Simulation summary

Formula  System  Theory  Remark  Result
Al/Rh-terminated RhAl(110) with adsorbed AlI3  -  r2SCAN+rVV10//rev-vdW-DF2  the same calculation in rev-vdW-DF2 missed its lab check; some starts fell apart, so it may be short-lived  adsorption energy (negative values indicate binding) -3.33 eV; formation energy with Al(s), HI(g) and H2(g) as reference states -6.17 eV
adsorbed HfI4 on hydroxylated alpha-Al2O3(0001), 15.3 bridging OH/nm²  non-dissociative adsorption, θ = 0.73 nm⁻²  r2SCAN+rVV10  not checked against measurements  E_ads (negative for stable adsorption) -2.79 eV
acetic acid adsorbed on α-quartz SiO2(0001) with 9.7 geminal silanols per nm²  non-dissociative adsorption, θ = 0.70 nm⁻²  RPBE-D3//r2SCAN+rVV10  the same calculation in r2SCAN+rVV10 missed its lab check  E_ads (negative for stable adsorption) -0.51 eV
MoCl4 on the Si-terminated (110) surface of Mo3Si  -  optB88-vdW//rev-vdW-DF2  the same calculation in rev-vdW-DF2 missed its lab check  adsorption energy (negative values indicate binding) -3.21 eV; formation energy with Mo(s), HCl(g) and H2(g) as reference states -4.01 eV
BH2OH adsorbed on the W(110) surface  -  RPBE//rev-vdW-DF2  the same calculation in rev-vdW-DF2 missed its lab check  adsorption energy (negative values indicate binding) -1.66 eV; formation energy w.r.t. BH3(g) + H2O(g) + H2(g) -2.97 eV
O2 adsorbed on H-terminated 4H-SiC(0001), with one H on each top Si atom  non-dissociative adsorption, θ = 1.02 nm⁻²  HSE06-D3//r2SCAN+rVV10  not checked against measurements; at best metastable, as a reacted form is lower in r2SCAN+rVV10  E_ads (negative for stable adsorption) -0.08 eV
NH2 adsorbed at the bare (10-10) facet of GaN  non-dissociative adsorption, θ = 1.01 nm⁻²  r2SCAN+rVV10  not checked against measurements  E_ads (negative for stable adsorption) -2.20 eV
GaMe3 adsorbed on Si(100)-(2×1), with one H on each dimer atom  non-dissociative adsorption, θ = 0.85 nm⁻²  RPA@PBEsol//r2SCAN+rVV10  not checked against measurements; at best metastable, as a reacted form is lower in r2SCAN+rVV10  E_ads (negative for stable adsorption) -0.34 eV
F(ads) on Ru(0001) predosed with I to 5.9 atoms per nm²  simulation cell of 1.02 nm² in the surface plane  optB88-vdW//rev-vdW-DF2  the same calculation in rev-vdW-DF2 missed its lab check on clean surfaces  adsorption energy (negative values indicate binding) -4.32 eV; E_ads − E_ads(clean surface), positive if weaker -0.07 eV
HCOOH adsorbed on TiN(111), with a full layer of NH in the places of the next N  coverage 1.08 per nm², intact  rev-vdW-DF2  not checked against measurements; an idealized termination  E_ads (negative for stable adsorption) -0.49 eV
acetylacetone (enol) adsorbed on β-Si3N4(0001) with 6.0 NH2 and 6.0 NH per nm²  non-dissociative adsorption, θ = 0.67 nm⁻²  CCSD(T)-corrected RPA+rSE//r2SCAN+rVV10  not checked against measurements; at best metastable, as a reacted form is lower in r2SCAN+rVV10  E_ads (negative for stable adsorption) -0.47 eV
Mo(NMe2)4 adsorbed on bare Co(0001)  non-dissociative adsorption, θ = 0.68 nm⁻²  rev-vdW-DF2  the same calculation in r2SCAN+rVV10 missed its lab check  E_ads (negative for stable adsorption) -2.61 eV
SiH4 adsorbed at the bare (110) facet of In0.5Ga0.5As  non-dissociative adsorption, θ = 0.69 nm⁻²  RPA@PBEsol//r2SCAN+rVV10  not checked against measurements; the alloy is an ordered stand-in  E_ads (negative for stable adsorption) -0.23 eV
Ru(EtCp)2 adsorbed on bare bixbyite In2O3(111)  non-dissociative adsorption, θ = 0.56 nm⁻²  HSE06-D3//r2SCAN+rVV10  not checked against measurements  E_ads (negative for stable adsorption) -1.45 eV
TiI4 adsorbed on fluorinated monoclinic HfO2(-111), with 18.3 F per nm²  coverage 0.76 per nm², intact  r2SCAN+rVV10 in VASP  not checked against measurements; the surface is metastable, as it has a lower form; a bond of the surface opens  E_ads (negative for stable adsorption) -0.58 eV
CH3CHCH2 adsorbed on the Mo(111) surface  -  RPBE//rev-vdW-DF2  the same calculation in rev-vdW-DF2 missed its lab check  adsorption energy (negative values indicate binding) -0.54 eV; formation energy w.r.t. CH4(g) + H2(g) 2.50 eV